DFT results

crystal	symmetry	system	method	volume [Å³ per atom]
ScGaN2	R-3m, no. 166	-	MACE-MPA-0+D3(BJ) (machine-learned potential)	10.3
MgZnO2	P3m1, no. 156	-	PBEsol	11.9
Mn2CoNi	Pmmm, no. 47	-1% isotropic strain within the (001) plane	PBEsol	10.5
GeSnO4	F-43m, no. 216	-	PBE	25.2
low-temperature lithium arsenate	-	-1.2% uniaxial deformation along [001]	PBEsol	10.5
YBr3 (yttrium bromide)	Pm-3m, no. 221	-	PBE	43.5
CuBiSbCl	P3m1, no. 156	at 2 GPa	PBE+D3(BJ)	27.7
Cs2CuAsBr6	P4/mmm, no. 123	-	PBEsol	29.7
P4O4SeTe	C2/m	-	PBE+D3(BJ)	19.3
FeCoB	Ima2, no. 46	-	PET-OMat-S (machine-learned potential)	8.9
CPb3	P-4m2, no. 115	+3% isotropic strain within the (001) plane	PET-MAD-S 1.6 (machine-learned potential)	28.6
BaSrZr2O6	Amm2, no. 38	-0.5% isotropic strain within the (001) plane	PBEsol	14.3
Sn2Si3Ge5	I-4m2, no. 119	-	MACE-MPA-0 (machine-learned potential)	24.3
CoPtNi6	P4/mmm, no. 123	-	MACE-MPA-0 (machine-learned potential)	11.6
W3Ni2	P4/mmm, no. 123	-	vdW-DF-cx	13.7
Co2SnSi	Imm2	-2% biaxial strain in the (100) plane	MACE-MPA-0 (machine-learned potential)	14.5